DFT results

* TiNbGeSi3 (space group C2), (100) surface, 6.3 Å film: PBEsol mean NN distance 2.563 Å, z_max − z_min of the slab's atomic positions 4.465 Å, shortest interatomic contact 2.512 Å
* C3 Mo2 W1 (space group Cm), (010) face, 7.2 Å film: PET-OMat-S (machine-learned potential) surface energy γ 3.52 J m⁻²